DFT results

| compound | space group | system | theory | remark | result | expt. |
|---|---|---|---|---|---|---|
| NZP-type CaO24P6Ti4 | - | neutral missing Ti atom (site 1 of 2), calculated in a cell of 35 atoms | GGA-PBE | - | computed largest E_g near the Fermi energy 2.338 eV; computed electronic gap between occupied and empty levels 0.039 eV | - |
| ordered In0.25Ga0.75N | No. 186 | neutral antisite Ga on the In sublattice, supercell size: 48 atoms, reference: pure elements | GGA-PBEsol | - | formation energy -1.19 eV | - |
| (100) AlAs3Ga2 surface | No. 44 | 8.0 Å slab | r²SCAN | - | surface formation energy 0.76 J m-2 | - |
| AlAsGa3P2Sb | No. 25 | - | GGA-PBEsol | doubtful | harmonic mean of the directional hole effective masses 0.300 m0 | - |
| BaMgC2O6 | R-3m | (11-20) surface, 7.6 Å film | PBE+D3(BJ) | - | ionization energy 6.35 eV | - |
| chalcopyrite beryllium silicon nitride | - | N-site S, 1-in-16 replacement | GGA-PBEsol | - | a-axis length 4.111 Å; cell parameter along the c axis 8.223 Å; mean distance between the dopant and its 4 nearest neighbours 2.067 Å; volume change per atom 4.159 % | - |
| PtSe6Sn2 | No. 148 | - | PBE+D3(BJ) | doubtful: the cell and its end members may not have kept one structure | energy relative to the composition-weighted average of PtSe2 and SnSe2 in their P-3m1 forms -24.77 meV/atom | - |
| BST50 | No. 8 | Ti-site Sc (site 1 of 2), 1-in-6 replacement | GGA-PBE | - | computed largest E_g near the Fermi energy 2.136 eV; computed electronic gap between occupied and empty levels 0.000 eV | Ba0.5Sr0.5TiO3 (alloy, Pm-3m): optical gap = 3.2 eV (film, spin-coated at 8000 rpm on Si, annealed at 850 C, Tauc plot from reflectance) |
| (100) ordered Sn0.5Ge0.5O2 surface | No. 65 | 13.1 Å slab | PBE0@PBE | - | electron affinity 6.90 eV | - |
| (110) molybdenum surface | No. 229 | 15.6 Å slab | spline MEAM (force field) | - | surface formation energy 2.62 J m-2 | Mo (bcc, Im-3m): mean surface energy = 2.2 J/m² |
| Ge5Sn | No. 10 | - | GGA-PBEsol | - | a-axis length 7.152 Å; cell parameter along the b axis 4.123 Å; cell parameter along the c axis 10.09 Å | - |
| antimony(III) selenide | No. 62 | - | rev-vdW-DF2 | - | computed electronic band gap 0.76 eV | band gap = 1.2 eV (300 K) |
| CoNi2Si6 | Immm | (100) surface, 3.8 Å film | LDA | - | WF 4.91 eV | - |
| (110) CuIrNiRu surface | No. 25 | 8.7 Å slab | LDA | doubtful: it includes the strain energy of another functional's geometry | surface formation energy 2.86 J m-2 | - |
| ordered In0.5Ga0.5S | No. 186 | atomically thin sheet, 2L | r2SCAN+D3(BJ) | - | computed E_g (direct) 1.902 eV | - |
| AsIn3PSb | No. 8 | - | r²SCAN | - | volume per atom 29.6 Å3/atom | - |
| (001) ordered Hf0.5Zr0.5O2 surface | No. 14 | 10.7 Å slab | GGA-PBEsol | - | surface formation energy 1.45 J m-2 | - |
| HSi3 | - | Si-site Sb (site 2 of 3) in a sheet, 1-in-24 replacement | HSE | doubtful | total spin moment m_s of the cell 0.500 μ_B; highest spin magnetic moment among all atomic sites 0.010 μ_B | - |
| (110) Co2Fe3Ni surface | No. 123 | 6.1 Å slab | GGA-PBE | - | mean nearest-neighbor separation 2.410 Å; vertical distance between the film's topmost and bottommost nuclei 4.178 Å; min. internuclear distance 2.356 Å | - |
| Ta3HfNbC5 | Cm | - | MACE-MPA-0 (machine-learned potential) | - | modulus of rigidity (Hill average) 67.95 GPa; VRH Young's modulus 188.2 GPa; maximum zone-centre vibrational frequency of the computational cell 575.5 cm⁻¹; energy relative to the composition-weighted average of Ta3Nb2C5 and Ta3Hf2C5 in their Cm forms 1.397 meV/atom; Hill-averaged Poisson ratio 0.384; speed of sound (longitudinal, polycrystalline) 5.467 km s⁻¹ | - |
| (100) GeN2OSi surface | No. 4 | 9.7 Å slab | SevenNet-0+D3(BJ) (machine-learned potential) | - | surface formation energy 1.83 J m-2 | - |
| sapphire (aluminium oxide) | - | (0001) facet, 4.4 Å slab | PW91 | - | ionization energy 5.61 eV | - |
| (110) Ni3Pd surface | No. 47 | 8.3 Å slab | MACE-MPA-0 (machine-learned potential) | - | surface formation energy 1.80 J m-2 | - |
| MgTe6Zn5 | No. 1 | Te-site As (site 6 of 6), 1-in-12 replacement | WC | - | computed largest E_g near the Fermi energy 1.404 eV; computed electronic gap between occupied and empty levels 0.000 eV | - |
| Ni2Al5 | P63/mmc | Pt substituting for Ni (9-fold site), 1 in 8 | r2SCAN+rVV10 | - | electronic density of states near the Fermi level (within about 0.4 eV) 0.317 states/eV per atom | - |
| lanthanum tantalate | No. 15 | - | LDA | doubtful: it includes the strain energy of another functional's geometry | ΔE_f -3.62 eV/atom | - |
| AgCu3O2 | No. 166 | - | HSE | - | computed electronic band gap 1.81 eV | - |
| (11-20) BiPt2SbY2 surface | No. 160 | 9.4 Å slab | GGA-PBE | - | mean nearest-neighbor separation 2.791 Å; vertical distance between the film's topmost and bottommost nuclei 7.609 Å; min. internuclear distance 2.700 Å | - |
| (010) CaSn surface | No. 63 | 16.9 Å slab | LDA | - | electronic density of states near the Fermi level (within about 0.2 eV) 0.476 states/eV per atom | - |
| AgPt3 | No. 65 | neutral missing Pt atom (site 1 of 2), 32-atom simulation cell, +0.5% equibiaxial strain parallel to (110) | GGA-PBEsol | - | electronic density of states near the Fermi level (within about 0.4 eV) 0.888 states/eV per atom | - |
| MoSeTe | No. 62 | atomically thin sheet, 3L | LDA | - | electron affinity 4.17 eV | - |
| Ga5P4As | Cm | - | GGA-PBEsol | - | a-axis length 6.705 Å; cell parameter along the b axis 3.886 Å; cell parameter along the c axis 15.96 Å; D_calc 4.415 g/cc; mean nearest-neighbor separation 2.360 Å; average distance between P and its 4 nearest neighbours 2.364 Å | - |